Relaxed structures from a DFT study of Hf on W's site at the ⟨100⟩ edge dislocation in W (Im-3m)

They can include metastable forms and reference structures, such as a clean host or a free molecule. Learned potentials proposed many of the starting structures, and made any amorphous part.

The defect in the dipole's cell (HfW587), relaxed in PBEsol with the first 384 atoms held:
588
Lattice="33.445 0 0 0.0809 31.2054 2.2307 0 0 8.9226" pbc="T T T"
W 2.45 0.112 2.232
W 15.821 0.064 2.232
W 5.795 0.27 2.232
W 12.425 0.322 2.232
W 9.115 0.389 2.233
W 30.802 2.045 2.232
W 17.658 2.068 2.232
W 0.664 2.185 2.232
W 3.999 2.333 2.232
W 14.274 2.309 2.232
W 7.396 2.539 2.232
W 10.779 2.627 2.232
W 22.636 4.068 2.231
W 25.859 4.076 2.231
W 19.402 4.161 2.232
W 29.096 4.163 2.231
W 16.137 4.323 2.232
W 32.348 4.284 2.231
W 2.171 4.414 2.232
W 12.809 4.541 2.233
W 5.481 4.56 2.232
W 8.957 4.834 2.232
W 21.084 6.326 2.231
W 24.266 6.288 2.231
W 27.449 6.329 2.231
W 17.896 6.437 2.232
W 30.641 6.422 2.231
W 0.392 6.541 2.232
W 14.69 6.59 2.232
W 3.595 6.667 2.232
W 11.393 6.681 2.233
W 6.807 6.814 2.232
W 22.718 8.534 2.231
W 25.854 8.534 2.232
W 19.59 8.608 2.232
W 28.993 8.598 2.231
W 16.487 8.743 2.232
W 32.126 8.707 2.232
W 1.792 8.837 2.232
W 13.454 8.913 2.232
W 4.85 8.987 2.232
W 7.802 9.185 2.233
W 10.563 9.183 2.232
W 21.205 10.814 2.231
W 24.3 10.77 2.231
W 27.401 10.803 2.231
W 18.135 10.932 2.232
W 30.495 10.9 2.231
W 0.12 11.032 2.232
W 15.109 11.109 2.232
W 3.159 11.185 2.232
W 12.132 11.34 2.232
W 6.156 11.366 2.233
W 9.147 11.52 2.232
W 22.769 13.034 2.231
W 25.846 13.027 2.231
W 19.71 13.134 2.232
W 28.918 13.105 2.231
W 31.969 13.237 2.232
W 16.683 13.304 2.232
W 1.557 13.392 2.232
W 13.679 13.516 2.232
W 4.576 13.559 2.232
W 7.603 13.698 2.233
W 10.657 13.694 2.232
W 33.437 15.603 2.232
W 15.21 15.702 2.232
W 3.022 15.76 2.233
W 6.063 15.893 2.233
W 9.124 15.944 2.233
W 12.184 15.875 2.233
W 1.46 17.969 2.232
W 4.512 18.101 2.233
W 13.72 18.072 2.232
W 7.584 18.179 2.233
W 10.661 18.172 2.233
W 2.935 20.306 2.233
W 6.028 20.403 2.233
W 9.13 20.437 2.233
W 12.224 20.392 2.233
W 4.436 22.608 2.233
W 7.576 22.673 2.232
W 10.712 22.672 2.233
W 2.789 24.784 2.233
W 5.981 24.877 2.233
W 9.164 24.918 2.233
W 12.345 24.88 2.233
W 4.334 27.044 2.233
W 7.571 27.131 2.233
W 10.794 27.138 2.233
W 2.628 29.161 2.232
W 5.926 29.295 2.233
W 12.462 29.318 2.232
W 9.198 29.371 2.233
W 0.782 0.036 4.463
W 4.119 0.189 4.463
W 14.101 0.205 4.463
W 7.46 0.346 4.463
W 10.766 0.388 4.463
W 32.454 2.115 4.462
W 15.971 2.182 4.463
W 2.324 2.257 4.463
W 5.684 2.424 4.463
W 12.457 2.529 4.462
W 9.075 2.605 4.463
W 21.022 4.102 4.462
W 24.245 4.059 4.462
W 27.475 4.113 4.462
W 17.77 4.238 4.462
W 30.719 4.221 4.462
W 0.532 4.348 4.462
W 14.488 4.428 4.463
W 3.808 4.481 4.462
W 7.179 4.674 4.463
W 10.594 4.912 4.462
W 22.674 6.297 4.462
W 25.855 6.3 4.462
W 19.489 6.374 4.462
W 29.042 6.37 4.462
W 16.29 6.512 4.463
W 32.237 6.48 4.462
W 1.988 6.603 4.462
W 5.187 6.731 4.463
W 13.061 6.655 4.463
W 8.479 6.904 4.462
W 24.284 8.525 4.462
W 21.151 8.563 4.462
W 27.423 8.559 4.462
W 30.56 8.65 4.462
W 18.032 8.67 4.462
W 0.24 8.77 4.463
W 14.951 8.826 4.463
W 3.329 8.908 4.463
W 11.968 9.009 4.462
W 6.335 9.067 4.464
W 9.197 9.36 4.463
W 22.75 10.782 4.462
W 25.85 10.777 4.462
W 28.95 10.845 4.462
W 19.666 10.865 4.462
W 16.614 11.014 4.463
W 32.033 10.962 4.462
W 1.644 11.107 4.463
W 13.614 11.212 4.463
W 4.661 11.273 4.463
W 7.637 11.475 4.463
W 10.658 11.481 4.463
W 24.307 13.019 4.462
W 21.236 13.073 4.462
W 27.384 13.057 4.462
W 18.192 13.211 4.462
W 30.446 13.166 4.462
W 0.043 13.313 4.463
W 15.179 13.408 4.463
W 3.068 13.475 4.463
W 6.085 13.639 4.463
W 12.176 13.619 4.463
W 9.13 13.722 4.463
W 31.923 15.524 4.463
W 16.715 15.603 4.463
W 1.507 15.683 4.463
W 4.54 15.831 4.463
W 13.7 15.797 4.463
W 7.59 15.933 4.464
W 10.656 15.926 4.463
W 33.387 17.894 4.463
W 2.984 18.04 4.463
W 15.238 17.995 4.463
W 12.194 18.133 4.463
W 6.046 18.15 4.464
W 9.123 18.187 4.464
W 1.396 20.244 4.463
W 13.764 20.341 4.463
W 4.48 20.361 4.463
W 7.579 20.429 4.463
W 10.68 20.424 4.464
W 2.869 22.557 4.463
W 6.007 22.647 4.463
W 12.279 22.643 4.463
W 9.146 22.681 4.463
W 4.387 24.836 4.464
W 7.574 24.906 4.463
W 10.756 24.91 4.463
W 2.711 26.986 4.463
W 5.955 27.093 4.463
W 9.185 27.148 4.463
W 12.408 27.104 4.463
W 0.975 29.091 4.463
W 4.28 29.231 4.463
W 14.113 29.237 4.463
W 7.566 29.345 4.463
W 10.829 29.363 4.463
W 2.45 0.112 6.693
W 15.821 0.064 6.694
W 5.795 0.27 6.694
W 12.425 0.322 6.694
W 9.115 0.389 6.694
W 30.802 2.045 6.693
W 17.658 2.068 6.693
W 0.664 2.185 6.693
W 3.999 2.333 6.693
W 14.274 2.309 6.694
W 7.396 2.539 6.694
W 10.779 2.627 6.694
W 22.636 4.068 6.693
W 25.859 4.076 6.693
W 19.402 4.161 6.693
W 29.096 4.163 6.693
W 16.137 4.323 6.693
W 32.348 4.284 6.693
W 2.171 4.414 6.693
W 12.809 4.541 6.694
W 5.481 4.56 6.694
W 8.957 4.834 6.694
W 21.084 6.326 6.693
W 24.266 6.288 6.693
W 27.449 6.329 6.693
W 17.896 6.437 6.693
W 30.641 6.422 6.693
W 0.392 6.541 6.693
W 14.69 6.59 6.693
W 3.595 6.667 6.693
W 11.393 6.681 6.694
W 6.807 6.814 6.693
W 22.718 8.534 6.693
W 25.854 8.534 6.693
W 19.59 8.608 6.693
W 28.993 8.598 6.693
W 16.487 8.743 6.693
W 32.126 8.707 6.693
W 1.792 8.837 6.693
W 13.454 8.913 6.693
W 4.85 8.987 6.694
W 7.802 9.185 6.694
W 10.563 9.183 6.694
W 21.205 10.814 6.693
W 24.3 10.77 6.692
W 27.401 10.803 6.693
W 18.135 10.932 6.693
W 30.495 10.9 6.693
W 0.12 11.032 6.693
W 15.109 11.109 6.693
W 3.159 11.185 6.693
W 12.132 11.34 6.693
W 6.156 11.366 6.694
W 9.147 11.52 6.694
W 22.769 13.034 6.693
W 25.846 13.027 6.693
W 19.71 13.134 6.693
W 28.918 13.105 6.693
W 31.969 13.237 6.693
W 16.683 13.304 6.693
W 1.557 13.392 6.693
W 13.679 13.516 6.694
W 4.576 13.559 6.694
W 7.603 13.698 6.694
W 10.657 13.694 6.694
W 33.437 15.603 6.694
W 15.21 15.702 6.693
W 3.022 15.76 6.694
W 6.063 15.893 6.694
W 9.124 15.944 6.694
W 12.184 15.875 6.694
W 1.46 17.969 6.694
W 4.512 18.101 6.694
W 13.72 18.072 6.694
W 7.584 18.179 6.694
W 10.661 18.172 6.694
W 2.935 20.306 6.694
W 6.028 20.403 6.694
W 9.13 20.437 6.694
W 12.224 20.392 6.694
W 4.436 22.608 6.694
W 7.576 22.673 6.694
W 10.712 22.672 6.694
W 2.789 24.784 6.694
W 5.981 24.877 6.694
W 9.164 24.918 6.694
W 12.345 24.88 6.694
W 4.334 27.044 6.694
W 7.571 27.131 6.694
W 10.794 27.138 6.694
W 2.628 29.161 6.694
W 5.926 29.295 6.694
W 12.462 29.318 6.694
W 9.198 29.371 6.694
W 0.782 0.036 8.924
W 4.119 0.189 8.924
W 14.101 0.205 8.925
W 7.46 0.346 8.925
W 10.766 0.388 8.925
W 32.454 2.115 8.924
W 15.971 2.182 8.924
W 2.324 2.257 8.924
W 5.684 2.424 8.925
W 12.457 2.529 8.924
W 9.075 2.605 8.925
W 21.022 4.102 8.924
W 24.245 4.059 8.924
W 27.475 4.113 8.924
W 17.77 4.238 8.924
W 30.719 4.221 8.924
W 0.532 4.348 8.924
W 14.488 4.428 8.925
W 3.808 4.481 8.924
W 7.179 4.674 8.924
W 10.594 4.912 8.924
W 22.674 6.297 8.924
W 25.855 6.3 8.924
W 19.489 6.374 8.924
W 29.042 6.37 8.923
W 16.29 6.512 8.924
W 32.237 6.48 8.924
W 1.988 6.603 8.924
W 5.187 6.731 8.925
W 13.061 6.655 8.925
W 8.479 6.904 8.924
W 24.284 8.525 8.924
W 21.151 8.563 8.924
W 27.423 8.559 8.924
W 30.56 8.65 8.924
W 18.032 8.67 8.924
W 0.24 8.77 8.924
W 14.951 8.826 8.924
W 3.329 8.908 8.924
W 11.968 9.009 8.924
W 6.335 9.067 8.925
W 9.196 9.36 8.925
W 22.75 10.782 8.924
W 25.85 10.777 8.924
W 28.95 10.845 8.924
W 19.666 10.865 8.924
W 16.614 11.014 8.925
W 32.033 10.962 8.924
W 1.644 11.107 8.925
W 13.614 11.212 8.924
W 4.661 11.273 8.925
W 7.637 11.475 8.925
W 10.658 11.481 8.925
W 24.307 13.019 8.924
W 21.236 13.073 8.924
W 27.384 13.057 8.924
W 18.192 13.211 8.924
W 30.446 13.166 8.924
W 0.043 13.313 8.925
W 15.179 13.408 8.924
W 3.068 13.475 8.924
W 6.085 13.639 8.925
W 12.176 13.619 8.925
W 9.13 13.722 8.925
W 31.923 15.524 8.924
W 16.715 15.603 8.924
W 1.507 15.683 8.924
W 4.54 15.831 8.924
W 13.7 15.797 8.924
W 7.59 15.933 8.924
W 10.656 15.926 8.924
W 33.387 17.894 8.923
W 2.984 18.04 8.924
W 15.238 17.995 8.924
W 12.194 18.133 8.924
W 6.046 18.15 8.924
W 9.123 18.187 8.924
W 1.396 20.244 8.924
W 13.764 20.341 8.924
W 4.48 20.361 8.924
W 7.579 20.429 8.924
W 10.68 20.424 8.924
W 2.869 22.557 8.924
W 6.007 22.647 8.924
W 12.279 22.643 8.924
W 9.146 22.681 8.924
W 4.387 24.836 8.924
W 7.574 24.906 8.924
W 10.756 24.91 8.924
W 2.711 26.986 8.924
W 5.955 27.093 8.924
W 9.185 27.148 8.924
W 12.408 27.104 8.924
W 0.975 29.091 8.924
W 4.28 29.231 8.924
W 14.113 29.237 8.924
W 7.566 29.345 8.924
W 10.829 29.363 8.924
W 24.235 1.843 2.231
W 20.965 1.901 2.232
W 27.505 1.909 2.231
W 21.244 15.327 2.233
W 24.307 15.257 2.231
W 27.371 15.308 2.232
W 30.41 15.445 2.232
W 18.219 15.504 2.232
W 22.772 17.503 2.232
W 25.832 17.495 2.234
W 28.858 17.643 2.232
W 19.751 17.688 2.233
W 31.874 17.815 2.232
W 16.748 17.904 2.232
W 24.292 19.659 2.247
W 27.28 19.832 2.235
W 21.305 19.86 2.232
W 30.273 20.022 2.232
W 18.326 20.097 2.232
W 33.31 20.176 2.231
W 15.296 20.276 2.232
W 22.893 22.017 2.221
W 25.644 22.019 2.233
W 28.58 22.221 2.23
W 19.992 22.288 2.23
W 31.635 22.372 2.232
W 1.302 22.5 2.232
W 16.95 22.465 2.231
W 13.842 22.599 2.232
W 29.832 24.542 2.228
W 18.75 24.617 2.23
W 33.036 24.668 2.233
W 15.539 24.771 2.232
W 24.31 26.39 2.235
W 27.932 26.644 2.236
W 20.661 26.664 2.243
W 31.249 26.793 2.231
W 1.079 26.924 2.232
W 17.31 26.883 2.231
W 14.032 27.045 2.232
W 22.619 28.646 2.247
W 25.995 28.658 2.234
W 19.171 28.904 2.232
W 29.416 28.868 2.231
W 32.76 29.021 2.231
W 15.776 29.137 2.232
W 24.309 30.834 2.23
W 20.992 30.917 2.232
W 27.623 30.925 2.229
W 17.605 31.144 2.232
W 30.973 31.092 2.232
W 26.617 24.403 2.263
W 22.008 24.466 2.262
W 22.602 1.857 4.463
W 25.867 1.862 4.463
W 19.312 1.979 4.461
W 29.149 1.973 4.462
W 22.772 15.276 4.462
W 25.842 15.267 4.462
W 19.729 15.408 4.462
W 28.892 15.372 4.462
W 24.302 17.471 4.462
W 21.255 17.583 4.462
W 27.348 17.561 4.462
W 30.365 17.731 4.462
W 18.251 17.799 4.462
W 22.778 19.718 4.462
W 25.801 19.722 4.462
W 28.775 19.931 4.462
W 19.82 19.99 4.462
W 31.787 20.102 4.462
W 16.817 20.193 4.462
W 24.244 21.838 4.462
W 27.096 22.13 4.462
W 21.475 22.18 4.462
W 30.097 22.302 4.463
W 18.485 22.376 4.462
W 33.186 22.439 4.463
W 15.402 22.538 4.463
W 24.9 24.322 4.464
W 20.364 24.529 4.462
W 28.219 24.475 4.462
W 31.429 24.606 4.463
W 1.188 24.728 4.463
W 17.148 24.695 4.462
W 13.944 24.834 4.463
W 22.676 26.395 4.462
W 26.198 26.546 4.463
W 29.604 26.724 4.463
W 18.974 26.781 4.462
W 32.891 26.86 4.463
W 15.669 26.969 4.463
W 24.319 28.624 4.462
W 20.938 28.733 4.462
W 27.725 28.778 4.462
W 31.096 28.948 4.462
W 17.467 29.025 4.462
W 22.655 30.857 4.462
W 25.964 30.862 4.462
W 19.316 31.018 4.462
W 29.302 31.013 4.463
W 32.643 31.168 4.463
W 24.236 1.843 6.693
W 20.965 1.904 6.693
W 27.505 1.909 6.693
W 21.244 15.326 6.692
W 24.307 15.257 6.693
W 27.371 15.308 6.692
W 30.41 15.445 6.693
W 18.219 15.504 6.694
W 22.772 17.503 6.692
W 25.832 17.495 6.69
W 28.858 17.643 6.692
W 19.751 17.688 6.692
W 31.874 17.815 6.693
W 16.748 17.904 6.693
W 24.292 19.659 6.677
W 27.28 19.832 6.689
W 21.305 19.86 6.693
W 30.273 20.022 6.693
W 18.325 20.097 6.693
W 33.31 20.176 6.694
W 15.296 20.276 6.694
W 22.893 22.018 6.703
W 25.644 22.019 6.69
W 28.58 22.221 6.695
W 19.993 22.288 6.695
W 31.636 22.372 6.694
W 1.302 22.5 6.693
W 16.95 22.464 6.694
W 13.842 22.599 6.694
W 26.618 24.402 6.663
W 22.007 24.467 6.66
W 29.832 24.542 6.698
W 18.75 24.617 6.695
W 33.036 24.668 6.692
W 15.539 24.771 6.694
W 24.311 26.391 6.689
W 27.933 26.643 6.688
W 20.66 26.664 6.681
W 31.249 26.793 6.694
W 1.079 26.924 6.693
W 17.31 26.883 6.694
W 14.032 27.045 6.694
W 22.62 28.646 6.677
W 25.995 28.658 6.69
W 19.17 28.904 6.693
W 29.416 28.868 6.694
W 32.76 29.021 6.694
W 15.776 29.137 6.694
W 24.309 30.834 6.694
W 20.992 30.918 6.693
W 27.624 30.926 6.696
W 17.605 31.144 6.693
W 30.973 31.092 6.693
W 22.601 1.856 8.922
W 25.867 1.862 8.923
W 19.312 1.979 8.925
W 29.149 1.973 8.924
W 22.773 15.272 8.923
W 25.843 15.264 8.923
W 19.728 15.406 8.923
W 28.894 15.37 8.923
W 24.302 17.465 8.923
W 21.25 17.572 8.923
W 27.353 17.553 8.923
W 30.365 17.732 8.924
W 18.251 17.799 8.924
W 22.77 19.692 8.923
W 25.816 19.682 8.923
W 28.771 19.936 8.923
W 19.824 19.993 8.924
W 31.786 20.102 8.924
W 16.819 20.194 8.924
W 24.264 21.696 8.923
W 27.086 22.139 8.923
W 21.496 22.194 8.924
W 30.096 22.3 8.924
W 18.494 22.378 8.924
W 33.187 22.439 8.924
W 15.404 22.539 8.924
Hf 24.541 24.281 8.924
W 20.39 24.536 8.923
W 28.206 24.481 8.924
W 31.429 24.605 8.924
W 1.189 24.728 8.924
W 17.154 24.697 8.924
W 13.944 24.834 8.924
W 22.5 26.499 8.924
W 26.208 26.526 8.924
W 29.607 26.723 8.924
W 18.982 26.78 8.924
W 32.892 26.859 8.924
W 15.669 26.969 8.924
W 24.308 28.61 8.924
W 20.924 28.747 8.923
W 27.709 28.758 8.923
W 31.093 28.948 8.924
W 17.469 29.024 8.924
W 22.656 30.85 8.923
W 25.961 30.855 8.924
W 19.311 31.025 8.924
W 29.3 31.012 8.924
W 32.643 31.169 8.924
